Compound  Space group  System  Method  Remark  Substitution energy [eV]
ScInS$_{3}$  Cc  S-site Cl (next to 2 In and 1 Sc), on 1 of 18 sublattice sites  SevenNet-l3i5+D3(BJ) (machine-learned potential)  -  -0.60
Y$_{4}$Zn$_{3}$Al  Pmmm  Y-site Ca (next to 2 Al and 6 Zn), on 1 of 16 sublattice sites  HSE06  -  0.48
Nb$_{13}$Rh$_{3}$  Amm2  Rh-site Pd (next to 11 Nb and 3 Rh), on 1 of 6 sublattice sites  HSE06  -  0.61
In2AlP3  C2221  Sn substituting for In (site 1 of 2), 1 in 8  AM05  doubtful: it includes the strain energy of another functional's geometry  1.04
YPd$_{6}$Cu$_{6}$  C2/m  Pd-site Au (site 3 of 3), on 1 of 12 sublattice sites  PBEsol  -  0.09
Mg$_{3}$Zn$_{4}$S$_{2}$Se$_{5}$  R3m  S-site As (next to 4 Zn), on 1 of 6 sublattice sites  PBEsol  -  2.33
Y$_{3}$Sc$_{5}$S$_{8}$  R$\bar{3}$m  Sc-site Bi (site 1 of 3), on 1 of 10 sublattice sites  r2SCAN  -  3.95
La$_{5}$CSe$_{4}$  I4  Se-site S, on 1 of 12 sublattice sites  r2SCAN  -  -0.36
cubic trihafnium tetranitride  -  Hf-site Sb, on 1 of 12 sublattice sites  SevenNet-l3i5 (machine-learned potential)  -  6.26
MgZnSn$_{2}$As$_{4}$  I$\bar{4}$  Mg-site In, on 1 of 5 sublattice sites  MS0  doubtful: it includes the strain energy of another functional's geometry  1.32
CdHg4Se3Te2  C2  Bi substituting for Se (site 1 of 3), 1 in 9  PBEsol  -  1.33
BaSn2Ge2  I4/mmm  Sr substituting for Ba, 1 in 5  r2SCAN+SOC  -  0.56